Task: estimate the r²SCAN+rVV10//rev-vdW-DF2 result for SiOCH(CH<sub>2</sub>N(CH<sub>3</sub>)<sub>2</sub>)(CH<sub>3</sub>)(ads) on Ni(111) (remark: the same calculation in rev-vdW-DF2 missed its lab check).
Answer: formation energy, gas references CH<sub>4</sub>, NH<sub>3</sub>, H<sub>2</sub>O, SiH<sub>4</sub> and H<sub>2</sub> 2.27 eV

Task: estimate the rev-vdW-DF2 result for BHCl* on Rh(211) (remark: this method missed its lab check; some starts fell apart, so it may be short-lived).
Answer: reaction energy to form it from the gases BH<sub>3</sub>, HCl and H<sub>2</sub> -3.27 eV

Q: What does HSE06 give for the fluorine-on-oxygen substitutional defect in InGaZnO<sub>4</sub> (amorphous, 3 K/ps cooling) (Fermi level at E<sub>c</sub>, reference states 1/2 F<sub>2</sub> and 1/2 O<sub>2</sub>, first shell of the O site before defect formation: Ga 1.88 Å, Zn 2.02 Å, Zn 2.10 Å, In 2.29 Å) (remark: a learned potential made the glass; not checked against measurements; one site in one model)?
A: The defect formation energy, q = +1 is -0.89 eV.

Q: What does rev-vdW-DF2 give for CCHCCO adsorbed on Ru(10-15) (remark: this method missed its lab check)?
A: The reaction energy to form it from the gases CH<sub>4</sub>, H<sub>2</sub>O and H<sub>2</sub> is 4.36 eV.

Task: estimate the HISS result for amorphous indium gallium zinc oxide (In:Ga:Zn = 2:1:1 in atomic ratio) with interstitial oxygen (average over sites, Fermi energy at the conduction band bottom, with respect to ½O<sub>2</sub>) (remark: a learned potential made the glass; not checked against measurements, and a related check on crystals missed).
Answer: defect formation energy, q = 0 0.85 eV and defect formation energy, q = -2 -1.77 eV

Task: estimate the DD-PBE0 result for F interstitial in an amorphous In-Zn mixed oxide (In:Zn = 5:1 by moles of metal) (fluoride site at q = -1, F–In bond lengths 2.21, 2.32 and 2.36 Å, E<sub>F</sub> at the CBM, referenced to ½F<sub>2</sub>) (remark: a learned potential made the glass; not checked against measurements; one site in one model).
Answer: defect formation energy, q = -1 -3.24 eV

Task: estimate the optB88-vdW//rev-vdW-DF2 result for MoH2(cyclo[C(CHCH3)CHCHCHCH])(EtCp) adsorbed on Mo(110) (remark: the same calculation in rev-vdW-DF2 missed its lab check).
Answer: formation energy, ΔE<sub>form</sub>, using solid Mo, CH<sub>4</sub> gas and H<sub>2</sub> gas as references 9.36 eV

Q: What does optB88-vdW//rev-vdW-DF2 give for the CH<sub>3</sub>NCH adsorbate on the N/Ti-terminated TiN(100) facet (remark: the same calculation in rev-vdW-DF2 missed its lab check)?
A: The reaction energy to form it from the gases CH<sub>4</sub>, NH<sub>3</sub> and H<sub>2</sub> is 2.33 eV.

Task: estimate the rev-vdW-DF2 result for SiH2OCH(CH2N(CH3)2)(CH3) adsorbed on Ni-terminated δ-Ni2Si(100) (axes b < a < c) (remark: this method missed its lab check).
Answer: formation energy, gas references CH<sub>4</sub>, NH<sub>3</sub>, H<sub>2</sub>O, SiH<sub>4</sub> and H<sub>2</sub> 0.95 eV

Q: What does RPBE//rev-vdW-DF2 give for the COOH adsorbate on the Al/Sc-terminated Al<sub>3</sub>Sc(111) facet (remark: the same calculation in rev-vdW-DF2 missed its lab check)?
A: The reaction energy to form it from the gases H<sub>2</sub>O, CH<sub>4</sub> and H<sub>2</sub> is 2.06 eV.

Q: What does r2SCAN give for the N dopant at the O site of amorphous In-Zn-O with cation ratio In:Zn = 2:1 (O site, d(In–O) = 2.04, 2.05, 2.11 Å in the defect-free cell, E<sub>F</sub> = E<sub>CBM</sub>, chemical potentials from ½N<sub>2</sub> and ½O<sub>2</sub>) (remark: a learned potential made the glass; not checked against measurements, and a related check on crystals missed; one site in one model)?
A: The defect formation energy, q = -1 is 4.59 eV.

Task: estimate the r2SCAN result for an interstitial O<sub>2</sub> in amorphous InGaZnO_x (In:Ga:Zn = 2:1:3) (at a site beside a void where it rests at charge 0 as a triplet O2 molecule, with O bonded to Zn at 2.39 Å, and O bonded to Zn at 2.20 Å, Zn at 2.35 Å, Fermi level at the conduction band minimum, against O2 gas) (remark: a learned potential made the glass; not checked against measurements, and a related check on crystals missed; without dispersion; one site in one model).
Answer: defect formation energy, q = 0 0.92 eV, defect formation energy, q = -1 0.62 eV and defect formation energy, q = -2 0.13 eV